Simulation summary

amorphous In-Ga oxide (In:Ga = 3:1), O atom (bonded to 4 In; 2.70 Å from the defect) at interstitial H (charge -1; as a hydroxyl; nearest metals In at 2.6 Å, In at 2.6 Å, In at 2.9 Å, In at 3.2 Å and In at 3.5 Å) by HSE06 on r2SCAN geometries (remark: such values missed their lab check; a learned potential made the glass; metals trap two of the electrons, and in HSE06 such forms are almost never as stable as charge +1) → ¹⁷O NMR quadrupolar coupling parameter C_Q 2.76 MHz
GaN in the zinc blende structure with P on 4.17% of anion sites, no external stress, supercell composition Ga$_{48}$P$_{2}$N$_{46}$ by DFT (LDA) (remark: not checked against measurements) → relative energy (wurtzite phase = 0) 10.6 meV per formula unit
bare Cu$_{2}$O(111) surface, ordered monolayer of the carboxylic acid C8H8O2 (R-COOH → RCOO* + H*, R = benzyl, H* on a surface anion) by optB88-vdW on rev-vdW-DF2 geometries (remark: this kind of calculation missed its lab check; a non-stoichiometric surface may be more stable; at one density or more, not every molecule is bonded to the surface; at one density or more, protons moved, so the layer isn't quite the equation's product; at one density or more, includes a rearrangement of the surface) → packing density with the lower energy per molecule (3.23 vs. 4.84) 3.23 molecules/nm²
NbAl$_{3}$ in #139, interstitial B (B$_{\mathrm{i}}$) diffusion, approximately isotropic, value for the fastest direction by PBEsol + harmonic transition-state theory on rescaled r2SCAN geometries and vibrations (remark: not checked against measurements) → log10 of the diffusion coefficient in m²/s at 100 °C -35.4, log10 of the diffusion coefficient in m²/s at 400 °C -22.2, log10 of the diffusion coefficient in m²/s at 800 °C -16.0, activation energy for diffusion from the Arrhenius slope at 400 °C 2.21 eV, log10 of the diffusion pre-exponential factor D$_{0}$ (m²/s) at 400 °C -5.6